First-principles data

formula & space group & case & functional & remark & result & measured \\
\hline
trigonal PtNiAl3 & P3m1, trigonal & - & SevenNet-0 (machine-learned potential) & - & volume 15 Å³/atom & - \\
monoclinic InGa2Se3 & Cm, monoclinic & - & PET-OMat-S+D3(BJ) (machine-learned potential) & - & lowest optical phonon at the zone centre (negative if imaginary) 37.47 cm⁻¹ & - \\
monoclinic Mg2SnGeN4 & Pc, monoclinic & - & DFT-PBE & - & hole mass (harmonic mean over directions) 0.514 m_e & - \\
PtPdSi & I-4m2 & - & DFT-PBEsol & - & lattice constant a 4.023 Å; lattice constant c 5.619 Å & - \\
monoclinic Ge5SiN8 & Pm, monoclinic & neutral Ge vacancy (site 3 of 5), 28 atoms per supercell, pure elements as reference & DFT-PBEsol & - & formation energy 9.4 eV & - \\
orthorhombic In2B2As3P & Fmm2, orthorhombic & - & DFT-PBE & - & density of states within about 0.4 eV of the Fermi level 0.101 states/eV per atom; energy of mixing from InBAs2 and InBP2 in the P-4m2 structure 2.175 meV/atom & - \\
(0001)-oriented beta-trisilicon tetranitride surface & - & 7.3 Å thick layer & DFT-PBEsol & - & ionization energy 5.8 eV & - \\
FeSe & P4/nmm & - & DFT-r2SCAN & doubtful & density of states within about 0.2 eV of the Fermi level 0.719 states/eV per atom; mean Fermi velocity 2.569 10⁵ m/s & - \\
half-Heusler GdPtBi & - & - & DFT-PBE & - & calculated band gap 0.0 eV & - \\
GaP (gallium monophosphide) & - & neutral P vacancy, 32-atom cell, Ga-rich growth conditions & r2SCAN+D3(BJ) & doubtful: it includes the strain energy of another functional's geometry & formation energy 3.1 eV & - \\
(001)-oriented pyrite-type germanium(IV) oxide surface & - & 4.8 Å thick layer & PBEsol+D3 & - & electron affinity 6.4 eV & - \\
monoclinic Ag2P2Te3S3 & Cm, monoclinic & - & PET-OMat-S (machine-learned potential) & doubtful: the cell and its end members may not have kept one structure & energy of mixing from AgPS3 and AgPTe3 in the C2/m structure 31.46 meV/atom & - \\
Sc2Te3 & R-3m & - & PBE+D3(BJ) & - & calculated band gap 0.2 eV & - \\
2H-carborundum & - & - & HSE06@PBE & - & calculated smallest direct gap 5.079 eV & SiC (3C, F-43m): smallest direct gap = 6.0 eV (298 K) \\
tetragonal CuSnO2 & P4mm, tetragonal & 2D form, 2 monolayers & DFT (LDA) & doubtful & work function 5.4 eV & - \\
(10-10)-oriented 2H-germanium surface & - & slab thickness 6.9 Å, H-passivated & DFT-PBE & - & ionization energy 4.4 eV & - \\